Computed values

r2SCAN run on LaY4N5 in R-3m finished: ΔH_f = -1.84 eV atom⁻¹
r2SCAN run on Co9P in R32 finished: ΔH_f = -0.02 eV atom⁻¹
r2SCAN+U+rVV10 run on Tl3CrCl5 in I4/mcm finished: ΔH_f = -1.14 eV atom⁻¹
r2SCAN run on Mn4O8Rb in C2/m finished: ΔH_f = -2.07 eV atom⁻¹
r2SCAN run on BiCaF7 in Cmcm finished: ΔH_f = -2.74 eV atom⁻¹
r2SCAN run on As2MnY in R-3m finished: ΔH_f = -0.95 eV atom⁻¹
r2SCAN run on Na2Be3H8 in C2 finished: ΔH_f = -0.19 eV atom⁻¹
r2SCAN+rVV10 run on KNiO2 in Cmcm finished: ΔH_f = -1.35 eV atom⁻¹